crystal, space group, system, theory, result
W₄SeS₇, Cm, (100)-plane biaxial strain: -3%, optB88-vdW, orientationally averaged effective hole mass (harmonic average) 0.854 m0
AlNiCo, Cm, "ε_biax = +2% in the (001) plane, all other strains zero", PBE, mean distance to the closest neighbouring atom 2.460 Å; minimum first-shell coordination distance d_min of Co 2.439 Å; first-shell Co bond distance (max.) 3.068 Å